With hybrid DFT (HSE06), we obtain for a V_O-C_O pair in β-gallium(III) oxide (space group C2/m) (charge -1, spin 1/2, on the O site with 3 Ga at a mean 1.91 Å and the O site with 4 Ga at a mean 2.01 Å, about Cs symmetry, nucleus: O with 3 Ga at 1.83 to 1.95 Å, 3.53 Å from the atom with the most spin, mean of 2 alike) (remark: this charge is never the stable one) a PAW-sphere p spin population of the atom of 0.006 electrons.

Calculations on indium interstitial migration in orthorhombic dimolybdenum carbide (space group Pbcn) (axes a < c < b) with DFT (r2SCAN) (remark: not checked against measurements) yield a migration barrier E_m (∥ [001]) of 0.68 eV, a migration energy for three-dimensional diffusion of 1.75 eV and a formation energy of the highest transition state for In migration, referenced to bulk In of 8.34 eV.

With rev-vdW-DF2, we obtain for an ordered monolayer of the carboxylic acid C7H6O2 (R-COOH → RCOO* + ½ H2, R = phenyl) on unmodified aluminum (111) (2-molecule cell, 4.15 molecules/nm²) (remark: not checked against measurements; a thicker slab binds a little more weakly) a grafting energy per molecule from the vapour onto the ungrafted surface (favourable when negative) of -2.14 eV and a monolayer formation energy per unit area from the uncoated surface and the gas (negative if favourable) of -8.9 eV/nm².

Calculations on the reaction Sr-O + NH3 → Sr-NH2 + H-O of one molecule with one Sr-O bond in SrTiO3 glass (one representative 2.5 Å Sr–O bond, attacked Sr bonded to 8 O, leaving O bonded to 1 Ti and 3 Sr at 94°, 106° and 114° to the bond, molecule beside it, before reaction) with r2SCAN+rVV10 (remark: a learned potential made the glass; other bonds change too) yield a separation between the Sr under attack and the departing O of 2.59 angstrom, a distance between the attacked Sr and the N of the molecule of 2.91 angstrom, an interatomic distance between the reacting molecule's N and the migrating H of 1.03 angstrom and an internuclear distance r from the migrating H to the leaving-group O of 1.94 angstrom.

Calculations on the gas-phase ligand exchange In(C2H5)2F + Zn(C2H5)2 → In(C2H5)3 + Zn(C2H5)F with r2SCAN-D4//ωB97X-D3(BJ) (remark: not checked against measurements) yield an enthalpy change from reactants to products at 298 K of 13.4 kJ/mol.

With HSE06 on r2SCAN geometries, we obtain for a-SiO2 (1 OH : 6 Si) with a single Ga interstitial (+3 charge state, Fermi level at the middle of the gap, averaged over supercells using the most stable site in each) (remark: not checked against measurements; the glass is a bond-switching model) a solution energy referenced to the isolated Ga atom of 2.26 eV.

Calculations on an O_i-Sc_Si pair in 4H-silicon carbide (4H polytype, charge 0, spin 1/2, on the quasi-cubic site of Si, about Cs symmetry, nucleus: Si with 4 C at 1.83 to 1.88 Å, 1.83 Å from the atom with the most spin, mean of 2 alike) with hybrid DFT (HSE06) (remark: the isotropic part lacks core polarization) yield a weakest principal silicon-29 hyperfine coupling of 26.4 MHz, a ²⁹Si A-tensor principal component of second-largest magnitude of 28.0 MHz and a largest-magnitude principal value of the ²⁹Si hyperfine tensor of 29.5 MHz.

With RPBE on rescaled r2SCAN geometries, we obtain for a suspended (010)-oriented film, 3.16 nm in thickness, of orthorhombic hafnium disilicide (space group Cmcm) (21 atomic layers thick, Si surface and Hf subsurface layers on each side, 2.10 Å apart before relaxation) a N(E_F) of 0.283 states/(eV atom).

Calculations on the band of the antisymmetric C-H stretch of CH3 bonded to N (2 modes per cell) at the reacting site before the step NMe2* + H* → HNMe2 (earlier: HNMe2 dissociates at a bond to H) on bare Ir(111) (1.0 nm² cell) with rev-vdW-DF2 (remark: not checked against measurements) yield an out-of-plane IR intensity per cell of 0.0 km/mol.

With rev-vdW-DF2 + harmonic transition-state theory, we obtain for inward diffusion of N at the Si/Ti-terminated Ti5Si3(0001) surface (2.1 N atoms/nm², from its most stable site on the surface to that up to 2.15 Å deep) (remark: not checked against measurements) a decimal logarithm of the rate constant k in reciprocal seconds at 200 °C of 8.7, a decimal logarithm of the rate constant k in reciprocal seconds at 300 °C of 9.4 and a decimal logarithm of the rate constant k in reciprocal seconds at 400 °C of 9.9.

Calculations on a V_Ga-Te_As pair in CuAu-I ordered In0.5Ga0.5As (space group P-4m2) (In and Ga in alternate (001) planes (the real alloy is mostly random), charge -2, atom: Te with 1 Ga at 2.65 Å and 2 In at 2.80 Å, part of the defect) with HSE06 ΔSCF on r2SCAN geometries (remark: such values missed their lab check, which had only other elements; one k-point can split like atoms by about 0.3 eV) yield a Te 3d core-level shift with respect to Te_As in the +1 charge state of -1.07 eV.

Calculations on the reaction SiFI2* → SiI2* + F* on Si-terminated ZrSi2(021) (axes c < a < b) with harmonic transition-state theory on optB88-vdW//rev-vdW-DF2 (remark: the same calculation in rev-vdW-DF2 missed its lab check on barriers) yield a log10 k_fwd (s⁻¹) at 200 °C of 4.6, a log10 k_fwd (s⁻¹) at 300 °C of 6.0, a log10 k_fwd (s⁻¹) at 400 °C of 6.9 and a lg(k_rev/s⁻¹) at 300 °C, site-normalised, unit coverages of 4.1.

Calculations on Ga on Si's site next to interstitial Co in diamond cubic Si (space group Fd-3m) (charge 0, spin 1, about C3v symmetry, nucleus: Ga with 4 Si at 2.35 to 2.45 Å and 1 Co at 2.43 Å, part of the defect, 2.43 Å from the atom with the most spin) with DD-PBE0 on HSE06 geometries (remark: the isotropic part lacks core polarization) yield an A_iso(⁶⁹Ga) of -4.97 MHz and a Ga-69 dipolar hyperfine constant A_dip (A∥ = A_iso + 2A_dip) of -7.14 MHz.

With DFT (r2SCAN), we obtain for an O atom (bonded to 2 In and 1 Ga; 3.03 Å from the defect) at interstitial H (charge -1; as H on metal; nearest metals In at 1.8 Å, In at 2.1 Å, In at 3.1 Å, Ga at 3.3 Å and Ga at 3.3 Å) in non-crystalline In-Ga oxide of metal composition In:Ga = 1:1 (remark: not checked against measurements; a learned potential made the glass; usually not the lowest form at this charge; includes a lasting rearrangement of the glass; without the cell's charged background, about 0.2 eV higher per unit of positive charge; with the core hole its sign may differ) an initial-state oxygen 1s core-electron binding energy minus its mean value in the film without defects of -0.33 eV and an initial-state O 1s core-level binding energy shift relative to the same atom in the defect-free structure of -0.15 eV.

Calculations on a C atom (in a molecule with no bond to the surface; bonded to 2 H and 2 C; one of 4 alike) of intact adsorbed HexSH on hydroxyl-terminated α-Al2O3(0001) at a bridging OH coverage of 15.3 nm⁻² (adsorption density 0.73 nm⁻²) with PBEsol ΔSCF on r2SCAN+rVV10 geometries (remark: its lab check passed, but had no case like this) yield a binding energy E_b of the carbon 1s level with respect to the vacuum level of the surface without adsorbates (calibrated to one measured line) of 289.72 eV.

With rev-vdW-DF2, we obtain for CH3CH2CH2N(CH3)CH3* → CH3CHCH2N(CH3)CH3* + H* on the Al-terminated Ni2Al3(10-11) surface (remark: this method missed its lab check) an activation energy (E_a) relative to the adsorbed reactant state of 0.96 eV and an E_TS − E(gas-phase reactant) of -0.18 eV.

With r2SCAN+rVV10, we obtain for the band of the in-plane vibration of H bonded to three Mo (mixed with the up-and-down vibration of H bonded to three Mo; the higher in wavenumber of 2 such; one mode per cell) at the reacting site after the step NH3 → NH2* + H* (NH3 dissociates at a bond to H) on (2×1)-O on Mo(110), 0.5 ML, threefold hollow adsorption (cell covering 1.1 square nanometres) (remark: such values missed their lab check in r2SCAN+rVV10; the product may have lower forms) a harmonic frequency ω of 829 cm⁻¹ and a harmonic wavenumber with deuterium substituted for hydrogen of 587 cm⁻¹.

With r2SCAN on r2SCAN+rVV10 geometries, we obtain for the reaction Si-H + H2 → Si-H + H2 of one molecule with one Si-H bond in Si-rich hydrogenated amorphous silicon nitride (a-SiN:H, 13 at.% H, Si52N56H16 supercell) (at one 1.5 Å bond picked for a low transition state, with the attacked Si bonded to 1 H, 1 N and 2 Si, and the leaving H to 1 Si) (remark: not checked against measurements; the glass is a bond-switching model) an insertion energy of the intact molecule from the gas phase to a site beside the bond in the empty glass of 1.49 eV.

With PBEsol ΔSCF on r2SCAN geometries, we obtain for an added Nb atom (bonded to 4 O at 1.92 to 2.69 Å and 1 Al at 2.65 Å; 2.2 Å into the monoclinic HfO2(001) from the electrode's outer plane) at Nb on Hf's site (2.2 Å into the monoclinic HfO2(001) from the electrode's outer plane) in a stack of m-HfO2(001) between two Ti3AlC(001) contacts (remark: atoms' shifts narrowly missed their lab check; one small model of the interface; the stack's own moments are left out; a final state screened by an electron from the metal, up to 1 eV under the poorly screened one; the oxide's binding energies are probably too high) an E_B^F(Nb 3d, solid) − E_B^V(Nb 3d, NbF5 gas) of -12.52 eV.

Calculations on the vapor-phase conversion of TaI5 and BCl3 into TaClI4 and BCl2I by exchange of ligands with PBE0-D3(BJ)//ωB97X-D3(BJ) (remark: not checked against measurements) yield an enthalpy change from reactants to products at 298 K of 14.1 kJ/mol.

Calculations on gaseous Fe(chd)(CO)3 (name: tricarbonyl(1,3-cyclohexadiene)iron) with binary-encounter-Bethe (BEB) theory on Hartree-Fock orbitals with an ωB97M-V threshold (remark: not checked against measurements; its ionization threshold is unsure) yield an electron-impact TICS at 50 eV of 20.4 Å², an electron-impact TICS at 70 eV of 22.7 Å², an electron-impact TICS at 100 eV of 23.2 Å², an electron-impact TICS at 200 eV of 19.7 Å², an electron-impact TICS at 500 eV of 12.2 Å² and an electron-impact TICS at 1000 eV of 7.61 Å².

With hybrid DFT (HSE06), we obtain for H_i near the a-HfO2/a-In2O3 interface (depth of 3.2 Å in amorphous In2O3 from interface 1, 1 O neighbor(s) in charge state +1, 1 In neighbor(s) in charge state -1) (remark: one site in one model; a metastable level; includes a wider rearrangement of the stack; not converged with the cell's size; this method missed its lab check) an E(0/-1) − E_V, with E_V of amorphous In2O3 of 0.56 eV, a trap level (0/-1) below E_C of a-In2O3 of 1.48 eV, an E(0/-1) − E_V, with E_V of amorphous HfO2 of 0.80 eV and a trap level (0/-1) below E_C of a-HfO2 of 4.75 eV.

Calculations on t-phase ZrO2 (space group P42/nmc) with 3.12 cation% Si and 3.12 cation% Sn (cell and ions relaxed to zero stress, single Zr30SiSnO64 SQS cell) with DFT (r2SCAN) (remark: the same calculation in r2SCAN+rVV10 missed its lab check) yield a mean static k value at fixed strain of 51.0, a minimum principal value of the static relative permittivity tensor at fixed strain of 18.8, a median principal value of the static relative permittivity tensor, constant strain of 64.6 and a largest eigenvalue of the static dielectric tensor at fixed strain of 69.7.

Calculations on an Y_Hf-Ti_Hf pair in baddeleyite-type hafnia (ground-state structure at each charge state q) with DFT (r2SCAN) (remark: the pair may not be bound; its two charges lie on unlike sites or axes; one charge would lose its carrier to a band; not checked against measurements) yield a (−2/−3) charge transition level above the VBM of 4.67 eV, a rate of change with pressure of E_T − E_V for the (-2/-3) level of 35 meV/GPa and a pressure coefficient of the energy separation from the (-2/-3) level up to the CBM of -30 meV/GPa.

With r2SCAN-D4/SMD//B3LYP-D4, we obtain for the aqueous cleavage of the Si-P bond of SiH2(OH)-PH2 (a cluster model of phosphorus-doped silicon) by water (helped by H3PO4) (plus 3 explicit H2O, etchant conc. 1 M, proceeding associatively) (remark: this method missed its lab check; in ωB97M-V/SMD it lies below a neighboring minimum, so is no barrier from that side) a ΔG of TS3 vs. separated reactants (Si-P bond breaking, 4 H transfers, 25 °C) of 29.0 kJ/mol.

Calculations on the Ge(110) surface with each top-layer Ge bonded to one H, after 8.8 O/nm² are adsorbed (simulation cell with a 1.36 nm² cross-section parallel to the surface) with HSE06//r2SCAN+rVV10 (remark: r2SCAN+rVV10 missed its lab check on level shifts) yield a modification-induced vacuum level shift, measured against the potential deep inside the slab of 1.55 eV.

Calculations on Si segregated to the Σ17 (530)[001] symmetrical tilt grain boundary in body-centered cubic W (interstitial, 3.42 solute atoms/nm²) with LAK + Landauer transport (remark: the same calculation in r2SCAN missed its lab check on pure metals' clean boundaries; the solute changed the boundary's structure; the functionals differ widely on the added resistance; may not be converged) yield an excess specific resistance relative to the clean boundary of -0.13 fΩ m², a resistance–area product (RA) of 1.64 fΩ m², an average electron reflection coefficient of 54.7 % and an areal Landauer conductance of 0.3325 ×10¹⁵ S/m².

Calculations on Cd on Ga's site next to a vacancy of P in zinc-blende GaP (space group F-43m) (charge +1, spin 1/2, about Cs symmetry, nucleus: Ga with 3 P at 2.32 Å, with the most spin, mean of 2 alike) with DD-PBE0 on HSE06 geometries (remark: this charge is never the stable one) yield a Voronoi atomic spin population ρ of 0.184 electrons.

With PBEsol on HSE06 geometries, we obtain for Cr on Ga's site in zinc-blende GaAs (space group F-43m) (charge -1, spin 2, about Cs symmetry, nucleus: Ga with 4 As at 2.41 to 2.46 Å, 4.07 Å from the atom with the most spin) (remark: the isotropic part lacks core polarization) an A_iso(⁶⁹Ga) of 48.5 MHz and a Ga-69 dipolar hyperfine constant A_dip (A∥ = A_iso + 2A_dip) of 0.66 MHz.

With B3LYP-D4/C-PCM, we obtain for water-solvated SiH(CH3)2-H (starting species, no attack yet on the dash-marked bond) a Si-H bond distance (bond to the leaving group) of 1.493 angstrom.

With optB88-vdW//rev-vdW-DF2, we obtain for Hacac* on Rh(100) (Hacac: acetylacetone (enol)) (remark: the same calculation in rev-vdW-DF2 missed its lab check on binding energies) an adsorption free energy in the harmonic approximation at 200 °C and 10 Pa of -0.63 eV, an adsorption free energy in the harmonic approximation at 300 °C and 10 Pa of -0.31 eV and an adsorption free energy in the harmonic approximation at 400 °C and 10 Pa of 0.00 eV.

With ωB97M-V/SMD//B3LYP-D4, we obtain for the aqueous cleavage of the Si-C bond of Si(OH)3-C6H5 (a cluster model of a low-k film, as made or after a plasma) by OH⁻ (plus 3 explicit H2O, etchant conc. 1 M, proceeding associatively) (remark: this method missed its lab check; the change with temperature is unreliable; B3LYP-D4 and ωB97M-V disagree, so the saddle may be misplaced) a Δ‡G at 80 °C (greatest increase from the reactants or any preceding local minimum) of 117.5 kJ/mol and a log10(k_Eyring/s⁻¹) per bond at 80 °C with 1 mol/L etchant of -4.5.